r2SCAN+D3(BJ)-ATM gives double perovskite TaScBa2O6 (Fm-3m, No. 225) a formation energy of -3.55 eV/atom.

DFT (PBEsol) predicts that the strontium bismuth tantalum oxide Sr2BiTaO6 (C2/m, No. 12) has a formation energy of -2.61 eV/atom.

DFT (PBEsol) predicts that GdY3Ir6Ga2 (R3m) has a formation energy of -0.82 eV/atom.

BEEF-vdW predicts that the Hf-Zr-Pd compound HfZr2Pd (P4/mmm, No. 123) has a formation energy of -0.35 eV/atom.

N12 predicts that the Hf-Cu-Ag-Zn compound HfCuAg3Zn (R3m, No. 160) has a formation energy of 0.14 eV/atom.

PBEsol+SOC predicts that Hg3Se2Te (C2, No. 5) (remark: doubtful: it includes the strain energy of another functional's geometry) has a formation energy of -0.17 eV/atom.

DFT-LDA predicts that the Sr-Ba-La-Zn compound Sr8BaLaZn2 (I4/mmm, No. 139) (remark: doubtful: it includes the strain energy of another functional's geometry) has a formation energy of 0.05 eV/atom.

r2SCAN+rVV10 predicts that the zirconium titanium zinc nitride ZrTiZnN (P2/m, No. 10) has a formation energy of -1.09 eV/atom.

MACE-MPA-0 (machine-learned potential) predicts that the Ta-Zr-Nb compound Ta8ZrNb (P-1, No. 2) has a formation energy of 0.05 eV/atom.

DFT-LDA gives the platinum iridium silicide PtIrSi (F-43m, No. 216) a formation energy of -0.66 eV/atom.

HSE06 hybrid DFT gives Zn3MgTeSe3 (Pm, No. 6) a formation energy of -0.91 eV/atom.

MACE-MPA-0 (machine-learned potential) predicts that the cadmium manganese sulfide Cd2MnS3 (P63mc, No. 186) (remark: not the ground state) has a formation energy of -0.62 eV/atom.